Computed values

According to ωB97X-D3(BJ), the reactant complex of the gas-phase reaction HfCpCl3 + Si(OH)(OSiH3)3 → Hf(OSi(OSiH3)3)CpCl2 + HCl (singlet; second reactant: a molecular model of a lone silanol; surface modeled: silica) has a S − S(separated reactants) at 298 K and 1 bar of -232.9 J/(mol K) and a q_Hirshfeld (first reactant fragment) of -0.06 e.

At the r2SCAN+rVV10 level, a Pca2_1 ZrO2 (110) slab in vacuum (8 cation layers) (c-axis polarization, 1 NH3 added to each side of the slab, in-plane cell area 37 Å²) (remark: not checked against measurements) shows a mean bond distance from surface NH2 to its 2 neighbouring cations of 2.34 Å, a mean Bader charge of surface μ_2-NH2 of -0.63 e, a mean bond distance from surface O to its 3 nearest-neighbor cations of 2.12 Å, an average Bader charge of 3-fold coordinated surface O of -1.31 e, an average metal–OH bond length of surface μ_1-OH of 1.96 Å and a mean net Bader charge of OH attached to 1 cation at the surface of -0.67 e.

According to r2SCAN-D4//ωB97X-D3(BJ), the gas-phase dissociative ionization e⁻ + ZnMe(OH) → ZnMe + OH⁺ + 2 e⁻ (remark: not checked against measurements) has a thermodynamic threshold energy at 0 K of 17.26 eV.

According to r2SCAN+rVV10, an isolated slab of 12 cation layers cleaved from bulk α-Al2O3 (corundum, R-3c) along the (10-10) plane (clean slab, indexed to a 4.8 × 4.8 × 13.0 Å bulk cell) (remark: not checked against measurements) has a surface formation energy (mean of both faces) of 2.7 J/m^2, an energy relative to the bulk α (corundum, R-3c) phase of 425.8 meV per cation and an abs(E_vac(top face) − E_vac(bottom face)) of 0.00 eV.